Simulation summary

| formula | symmetry | functional | result |
|---|---|---|---|
| Ca2 Cl5 I2 Rb3 | I4/mmm | r²SCAN+rVV10 | zz component of the Ca electric-field-gradient tensor in its principal axis system 0.51 ×10²¹ V/m²; EFG asymmetry (Ca) 0.00; Ca NQCC (absolute value) 0.499 MHz; max. NQR freq. (Ca) 0.107 MHz; zz component of the I electric-field-gradient tensor in its principal axis system 5.25 ×10²¹ V/m²; EFG asymmetry (I) 0.00 |
| Ga1 Sb2 Sc5 | I4/mcm | r2SCAN | zz component of the Ga electric-field-gradient tensor in its principal axis system 7.59 ×10²¹ V/m²; EFG asymmetry (Ga) 0.00; Ga NQCC (absolute value) 31.4 MHz; max. NQR freq. (Ga) 15.7 MHz; zz component of the Sb electric-field-gradient tensor in its principal axis system -11.7 ×10²¹ V/m²; EFG asymmetry (Sb) 0.99 |